Within the study of adsorption in HSE06+D4 (starting from r2SCAN+rVV10's structures), a (001) slab of InTiSeBr5 (P2, monoclinic) is found to have a H* adsorption energy ΔE_ads (hybrid DFT, HSE06+D4) of -0.41 eV.
Y4CuSe3 (I4/mmm) was studied in r2SCAN+rVV10, where its mean atomic volume equals 23.6 Å3/atom.
Rh/Re/Ir(111) at +1.5% strain, 180 °C was studied in VASP (RPBE), where its εd − EF equals -1.90 eV, its lowest exchange energy Eex with the second layer equals 0.92 eV, its adsorption energy per adsorbed CO equals -1.25 eV, its C-O bond stretching frequency of CO in the on-top position equals 2013 1/cm and its coverage of CO equals 0.25 ML.
RaPdP (P213, cubic) was studied in PBEsol, where its total magnetic moment per atom equals 0.00 μB per atom.
A (0001) slab of BaAs4O6Te (P6/mmm, hexagonal) was studied in r2SCAN+rVV10, where its semi-local DFT ionization potential (IP) equals 5.06 eV and its semi-local DFT electron affinity (EA) equals 4.06 eV.
NbCoP (Pnma, orthorhombic) was studied in r2SCAN, where its mean atomic volume equals 12.7 Å3/atom.
HgBe2F6 (C2/c) was studied in HSE06, where its theoretical smallest direct band-gap energy Eg,dir equals 5.33 eV.
Within r2SCAN, against HSE06's band edges, a H interstitial defect in YCuSe2 (P21/c, monoclinic) is found to have a position of the defect's donor level below E_CBM of 1.05 eV, a Hi acceptor level above the VBM of 0.89 eV and an ionization energy of the deepest defect level, measured from the nearer band edge of 0.89 eV.